Computed values

Crystal & Symmetry & System & Method & Remark & Result \\
\hline
a 3-atom Ag cluster on β-Si3N4(10-10) with 4.5 NH2 and 4.5 NH per nm² & - & lowest form found, unreacted with the surface & PBEsol & the same calculation in r2SCAN+rVV10 missed its lab check & cluster binding energy per atom vs. separated adatoms on the surface (positive = bound) 1.17 eV; excess energy per atom relative to the bulk metal 1.37 eV; binding energy per atom relative to free atoms (positive = bound) 1.72 eV \\
Si$_{0.5}$Ge$_{0.5}$(100) with Si–OH and Ge–H on every dimer, alternating between the two sides of the row & - & etch step (*Ge)2(*GeH)Si(OH) + HF(g) + HF(g) → (*Ge)2SiF(OH) + *GeH2 + HF(g) (HF breaking the Si-Ge dimer bond, with a second HF as the proton's relay), Si center, neighbors before reaction O (1.66 Å), Ge (2.39 Å), Ge (2.39 Å) and Ge (2.46 Å), scission of the 2.46 Å bond, 1.22 nm² cell & r²SCAN+rVV10 & one random arrangement of the alloy & ΔE$_{ZPE}$, adsorbed reactant to TS -0.15 eV; ZPE correction to the transition-state energy relative to the separated reactants 0.02 eV; ΔE$_{ZPE}$ (coadsorption of both molecules, before reaction) 0.17 eV; ΔZPE of reaction (isolated reactants to isolated products) 0.03 eV \\
the reaction Co(acac)3* → Co(CH3C(O)CHC(CH2)O)(acac)2* + H* on Si-terminated CoSi2(111) precovered with 4.0 I per nm² & - & 1.49 nm² cell, acac: acetylacetonate & harmonic transition-state theory on RPBE//rev-vdW-DF2 & may be too fast, as any rise to the separated fragments isn't counted; the reactant is unbound in this method, so this means little & log10 of the rate constant of the forward reaction in s⁻¹ at 200 °C -7.3; log10 of the rate constant of the forward reaction in s⁻¹ at 300 °C -3.9; log10 of the rate constant of the forward reaction in s⁻¹ at 400 °C -1.5 \\
pristine (0001) facet of α-phase Al$_2$O$_3$ & - & F atom (bonded to C, and to Al of the surface) of intact adsorbed CH3F, surface concentration Γ = 0.73 nm⁻² & r²SCAN on r²SCAN+rVV10 geometries & less sure, as electrons probably drifted into a level that the hole pulls down & q$_{Bader}$(F) with the core hole (hole charge included) 0.01 e; ΔN$_{Bader}$ of the adsorbate (core-hole state minus ground state, overestimates charge transfer) 0.13 \\
iridium monosilicide & Pnma & iodine trapped by the silicon vacancy, I coordinated by 6 Ir and 4 Si, vacancy formation energy included, I referenced to I2 gas and removed Si to elemental Si & PBEsol on rescaled r²SCAN geometries & not checked against measurements & solution energy without ZPE correction 3.85 eV; solution energy including r2SCAN zero-point energy 3.88 eV \\
layered hexagonal (held flat) AlN with Ca on 16.7% of the cation sites and Si on 16.7% of the cation sites & - & clamped to the wurtzite phase's (0001) plane at +3% biaxial strain, one quasi-random Al32Ca8Si8N48 cell & r²SCAN+rVV10 & - & average AIM (Bader) charge of Al 2.51 e; average AIM (Bader) charge of Ca 1.39 e; average AIM (Bader) charge of Si 3.10 e; average AIM (Bader) charge of N -2.42 e \\
monoclinic hafnium oxide & - & Y–C defect pair ($\mathrm{Y_{Hf}}$–$\mathrm{C_{O}}$), charge +2, spin 1/2, on the O site with 3 Hf at a mean 2.08 Å, about C1 symmetry, nucleus: O with 1 C at 1.37 Å, 1 Hf at 2.12 Å and 1 Y at 2.29 Å, 1.37 Å from the atom with the most spin & DD-PBE0 on HSE06 geometries & - & ¹⁷O isotropic hyperfine coupling constant -13.1 MHz; anisotropic part b of the ¹⁷O hyperfine interaction (A∥ = a$_{iso}$ + 2b) -21.3 MHz; e²qQ/h for ¹⁷O -7.68 MHz; net unpaired spin inside the atomic Voronoi polyhedron 0.122 electrons \\
SiH$_3$ on EtCp-precovered (1.9 nm⁻²) Co/Si-terminated CoSi(100) & - & surface cell area 1.56 nm² & optB88-vdW//rev-vdW-DF2 & the same calculation in rev-vdW-DF2 missed its lab check on clean surfaces & formation energy ΔE$_f$ with respect to gaseous SiH$_4$ and H$_2$ -1.17 eV \\
α-cristobalite SiO$_2$(101) surface with 4.9 single silanol groups per nm² & - & band of the rock of CH3 bonded to C (the higher in wavenumber of 2 such; 2 modes per cell) at the reacting site after the step O-H* + Hf(MeCp)2Me(OMe) → O-Hf(MeCp)2Me* + MeOH, cell area 1.6 nm² & PBEsol & such values missed their lab check in r2SCAN+rVV10; the product may have lower forms & harmonic freq. (intensity-weighted avg.) 997 1/cm \\
(2×1)-reconstructed Ge(100) surface with one Ge–OH and one Ge–H per dimer, all Ge–OH on the same side of the row & - & surface O atom (bonded to 2 H and Ge; donating an H bond to Br, donating an H bond to O; level with the adsorbate-free surface's top heavy atom) beside reacted HBr (split into Br (with no bond to the surface) and H (on O)), surface concentration Γ = 0.78 nm⁻² & PBEsol ΔSCF on r²SCAN+rVV10 geometries & its lab check passed, but had no case like this; other products may be lower & O 1s core-level binding energy (CLBE, from the surface's pre-adsorption vacuum level, aligned to one measured peak) 537.95 eV \\
SiH$_3$SiH$_2$ adsorbed on Si-terminated tetragonal MoSi$_2$(112) precovered with 1.8 C$_6$H$_6$ per nm² & - & surface cell area 1.65 nm² & rev-vdW-DF2 & this method missed its lab check on clean surfaces; the clean surface's cell may differ in width & change in adsorption energy relative to the clean surface (positive = weaker binding) 0.15 eV \\
Ga$_2$O$_3$ (amorphous) & - & one N2 molecule, lowest-energy site in one cell, centered 2.12 Å from the nearest atom of the pristine glass, shortest contact N–O 2.47 Å & PBE0-D3(BJ) on r²SCAN+rVV10 geometries & not checked against measurements; a learned potential made the glass & incorporation energy E$_{inc}$ (free-gas reference, negative means bound) 0.93 eV \\
parallel-plate capacitor of wurtzite-type AlN(0001) with both Ag(001) plates grounded & - & 8-cation-layer film, fcc Ag electrodes strained to the film's lattice, monodomain, sharp interfaces & PBEsol on r²SCAN+rVV10 geometries & the same calculation in r2SCAN+rVV10 missed its lab check; the electrode is strained by up to 7.0%; an electrode reconstructed; includes any change in the interface's bonding & change in electron barrier height on polarisation reversal (pointing away from the electrode minus towards it) 1.37 eV \\
amorphous InGaZnO4 (cooled at 270 K/ps) & - & Zn atom (bonded to 4 O; 2.98 Å from the defect) at an O vacancy with one H 2.7 Å away (charge -1; as H on metal; the missing O was bonded to 1 In, 1 Ga and 1 Zn; the metals nearest to the vacant site are In at 1.3 Å, Ga at 1.6 Å, Zn at 2.7 Å, In at 3.1 Å and Ga at 3.4 Å) & r2SCAN & not checked against measurements; a learned potential made the glass; metals trap two of the electrons, and in HSE06 such forms are almost never as stable as charge +1; without the cell's charged background, about 0.2 eV higher per unit of positive charge; with the core hole its sign may differ & initial-state Zn 1s binding energy relative to the average for zinc in the defect-free film -0.14 eV; initial-state Zn 1s core-level binding energy shift relative to the same atom in the defect-free structure -0.15 eV \\
Si(100)-2×1 with the dangling bond of every dimer atom saturated by one H & - & etch step (*Si)2(*SiH)Si• + CHF3(g) → (*Si)2(*SiH)SiF + CHF2(g) (the dangling bond taking F from CHF3), 1.18 nm² surface cell & r²SCAN+rVV10 & - & new Si-F bond length in the product 1.62 angstrom \\
unmodified rhodium (111) & - & ordered monolayer of the amine C6H7N (R-NH2 → RNH2*, R = phenyl) & r²SCAN+rVV10 on rev-vdW-DF2 geometries & not checked against measurements; a small difference, which magnifies errors; at one density or more, not every molecule is bonded to the surface & differential reaction energy per molecule from 4.02 to 4.60 molecules/nm² (negative = favorable) -0.6 eV \\
4H-silicon carbide & - & Si–As defect pair ($\mathrm{Si_{C}}$–$\mathrm{As_{Si}}$), 4H polytype, charge 0, spin 1/2, on the hexagonal site of C and the quasi-cubic site of Si, about Cs symmetry, nucleus: C with 4 Si at 1.88 to 1.89 Å, 5.25 Å from the atom with the most spin & PBEsol on HSE06 geometries & this charge is never the stable one & isotropic ¹³C hyperfine coupling constant 14.4 MHz; b(¹³C) (where A∥ = a + 2b) 0.16 MHz; net unpaired spin inside the atomic Voronoi polyhedron 0.003 electrons \\
the aqueous cleavage of the Ge-Ge bond of Ge(OH)3-GeH3 (a cluster model of germanium) by water (helped by NH3) & - & 3 further explicit waters, etchant at 1 mol/L, associative path & ωB97M-V/C-PCM//B3LYP-D4 & this method missed its lab check & Gibbs energy change ΔG for forming the prereaction complex from the separated reactants at 25 °C 19.0 kJ/mol; Gibbs free energy difference ΔG at 25 °C of transition state 1 (Ge-O formation accompanied by H transfer) with respect to the sum of the isolated reactants 43.4 kJ/mol; G$_{rel}$ of the 1st intermediate (adduct, T = 25 °C, referenced to separated reactants) 36.2 kJ/mol; Gibbs free energy of TS2 (Ge–Ge bond cleavage) relative to the separated reactants at 25 °C 89.2 kJ/mol; Gibbs free energy of the second intermediate (bond cleaved, new group on the central atom) relative to the separated reactants at 25 °C 93.5 kJ/mol; Gibbs energy ΔG of transition state 3 (hydrogen transfer step) with respect to infinitely separated reactants at 25 °C 102.8 kJ/mol \\
nickel monoaluminide & Pm$\bar{3}$m & isolated [100] nanowire with a diameter of 2.33 nm, made, Al$_{52}$Ni$_{52}$ per period, 104 atoms in total & r2SCAN & - & density of states at the Fermi level 0.452 states/(eV atom) \\
amorphous In-Ga-Zn oxide (In:Ga:Zn = 2:3:1) & - & In atom (neighbours O at 2.11, 2.12, 2.14, 2.17 and 2.28 Å; nearest metal Ga at 3.11 Å; 4.2 Å from the defect) at an O vacancy with one H 2.3 Å away (charge 0; as H on metal; the missing O was bonded to 2 In and 1 Ga; the metals nearest to the vacant site are Ga at 1.7 Å, In at 1.8 Å, In at 2.5 Å, Ga at 2.9 Å and Zn at 3.1 Å) & HSE06 on r²SCAN geometries & not checked against measurements; a learned potential made the glass; this method's Ga and In couplings were 30 to 70% too small in two measured radicals; the isotropic part lacks core polarization; this form is never the stable one in HSE06 & A$_{iso}$(¹¹⁵In) 58.5 MHz; ¹¹⁵In hyperfine coupling tensor principal component (smallest in magnitude) 56.6 MHz; ¹¹⁵In hyperfine coupling tensor principal component (intermediate in magnitude) 56.8 MHz; principal ¹¹⁵In hyperfine coupling constant of greatest magnitude 62.1 MHz \\
WF on Si-terminated tetragonal WSi$_2$(112) in the presence of preadsorbed fluorine (9.6 × 10¹⁴ atoms/cm²) & - & surface cell area 1.24 nm² & rev-vdW-DF2 & this method missed its lab check on clean surfaces; the surface itself rearranges; may include a further rebuilding of the surface & E$_f$ [reference phases: W(s), HF(g), H$_2$(g)] 0.19 eV; change in adsorption energy relative to the clean surface (positive = weaker binding) 0.99 eV \\
Mo & Im-3m & Mg-N pair (Mg on Mo's site and interstitial N), 108-site supercell, 3.51 Å apart, sharing 2 host neighbours, N beside 6 Mo & r2SCAN & not checked against measurements; the interaction reaches far, so further shells and periodic images may matter & binding energy (positive for attraction) 0.259 eV \\
SrTiO$_3$ (amorphous) & - & reaction Sr-O + H2 → Sr-H + H-O of one molecule with one Sr-O bond, a single bond of length 2.55 Å selected for low TS energy, target Sr bound to 8 O, departing O bound to 2 Ti plus 2 Sr at 99°, 118° and 155° from the bond & r²SCAN+rVV10 & this method missed its lab check on reaction energies; a learned potential made the glass; other bonds change too; the search is unsure in glasses with a metal; reducing the cations instead may be far more favourable; the attacked bond doesn't fully break & reaction free energy ΔG (T = 25 °C, p = 1 bar for each gas) 0.81 eV; reaction free energy ΔG (T = 400 °C, p = 1 bar for each gas) 1.33 eV; reaction free energy ΔG (T = 900 °C, p = 1 bar for each gas) 2.02 eV \\
Si-O bond breaking by HF$_2$⁻ in the water-solvated Si(CH$_3$)(OH)$_2$-OSi(OH)$_3$ cluster model of a low-permittivity organosilicate & - & 1 M etchant, 3 more waters treated explicitly, associative channel & ωB97M-V/C-PCM//B3LYP-D4 & this method missed its lab check & Gibbs energy change ΔG for forming the prereaction complex from the separated reactants at 25 °C -3.9 kJ/mol; G$_{rel}$ of the 1st intermediate (adduct, T = 25 °C, referenced to separated reactants) 37.7 kJ/mol \\
dissociation step IrCl(CO)$_3$(ad) → IrCl(CO)$_2$(ad) + CO(ad) on Al/Ir-terminated IrAl(110) precovered with 15.6 × 10¹⁴ Ir atoms/cm² & - & surface cell area 1.02 nm² & harmonic transition-state theory on rev-vdW-DF2 & this method missed its lab check on clean surfaces' barriers; it may split as it lands; the barrier may be far too high, as the path may not begin at the reactant's lowest pose; may be too fast, as any rise to the separated fragments isn't counted & log10 of the rate constant of the forward reaction in s⁻¹ at 200 °C 6.4; log10 of the rate constant of the forward reaction in s⁻¹ at 300 °C 7.6; log10 of the rate constant of the forward reaction in s⁻¹ at 400 °C 8.4 \\
gaseous SbCl2(SMe) & - & name: dichloro(methanethiolato)antimony & binary-encounter-Bethe (BEB) theory on G0W0 levels//ωB97X-D3(BJ) & not checked against measurements & total electron-impact ionization cross section at 70 eV 18.5 Å²; total electron-impact ionization cross section at 100 eV 17.3 Å²; total electron-impact ionization cross section at 200 eV 13.0 Å²; total electron-impact ionization cross section at 500 eV 7.32 Å²; total electron-impact ionization cross section at 1000 eV 4.35 Å² \\
lone Re ad-atom directly on GaN(10$\bar{1}$0), with no layer in between & - & - & transition-state theory on PBEsol with r²SCAN+rVV10's prefactor & the same calculation in r2SCAN+rVV10 missed its lab check on barriers; the adatom is metastable, as it's lower once it enters or rearranges the surface; assumes that the spin changes freely along the path & hopping rate per path in the second easiest direction at 25 °C 5.8e-34 s⁻¹; hopping rate per path in the second easiest direction at 100 °C 1.6e-24 s⁻¹; hopping rate per path in the second easiest direction at 250 °C 8.9e-14 s⁻¹; hopping rate per path in the second easiest direction at 400 °C 8.1e-08 s⁻¹ \\
SrF$_2$(s) & Fm-3m & etch reaction SrF2(s) + 2 HNMe2(g) → Sr(NMe2)2(g) + 2 HF(g) & ωB97M-V//r²SCAN+rVV10 & only r2SCAN+rVV10 has a lab check's verdict & net reaction energy per atom removed 8.07 eV \\
indium phosphide & F$\bar{4}$3m & decohesion between adjacent (111) planes, interlayer spacing 2.56 Å at the cut, In termination on one face and P on the other & r2SCAN & not checked against measurements & maximum traction under rigid separation 15.7 GPa; crack opening at the maximum of the traction–separation curve 0.6 angstrom \\
shorted FeCAP made of (001)-oriented Pca21 Hf$_{0.5}$Zr$_{0.5}$O$_2$ and Mo(110) electrodes & - & 8 cation planes thick, ordered alloy, bcc Mo strained to fit the film, abrupt single-domain model, polarization counted from cubic fluorite, with V in place of all the outermost cations and 1/2 O added for each outermost cation at its top interface, at the top electrode & r²SCAN+rVV10 & this method missed its lab check; sensitive to spin; includes any change in the interface's bonding & change in electron barrier height on polarisation reversal (pointing away from the electrode minus towards it) -0.11 eV; effective screening length λ$_{eff}$ -0.009 angstrom \\
reactant complex (RC) for the ligand-exchange reaction MoI$_4$ + SiH(CH$_3$)$_3$ → MoHI$_3$ + SiI(CH$_3$)$_3$ in the gas phase & - & spin triplet & ωB97X-D3(BJ) & - & Mo-I internuclear distance for the bond broken in going from reactants to products 2.56 angstrom; molybdenum-iodine bond order from Mayer analysis for the bond that the reaction breaks 1.23; Si-H internuclear distance for the bond broken in going from reactants to products 1.51 angstrom; silicon-hydrogen bond order from Mayer analysis for the bond that the reaction breaks 0.58; Mo–H distance (bond formed in the reaction) 1.86 angstrom; Mayer bond order of the Mo–H bond formed in the reaction 0.22 \\
rutile tin dioxide & P4$_2$/mnm & vacancy–Ga defect pair ($\mathrm{V_{O}}$–$\mathrm{Ga_{Sn}}$), charge +2, spin 1/2, about Cs symmetry, nucleus: Sn with 6 O at 2.04 to 2.08 Å, 4.7 Å from the atom with the most spin & PBEsol on HSE06 geometries & - & net unpaired spin inside the atomic Voronoi polyhedron -0.001 electrons \\